Formula, Space group, System, Functional, Result
rhombohedral Zn₃Mg₂Se₅, No. 160, -, DFT-PBEsol, reciprocal of the direction-averaged inverse hole effective mass 0.326 m_e; arithmetic mean of the Voigt and Reuss shear moduli 21.06 GPa; aggregate Young's modulus Y (VRH) 56.23 GPa; second-order elastic constant C11 91.54 GPa; second-order elastic constant C12 41.30 GPa
monoclinic W₅TaTi₂, No. 12, "biaxial ε∥ = +3%, (001) plane", DFT-r2SCAN, maximum distance from Ta to its first-shell neighbors 2.846 Å; strain perpendicular to the (001) plane -3.094 %
orthorhombic B₄P₂AsSb, No. 38, -, GFN1-xTB (tight binding), average volume per atom 13.4 A^3/atom
Ni2PtCo, P4/mmm, -, SOGGA, average volume per atom 11.6 A^3/atom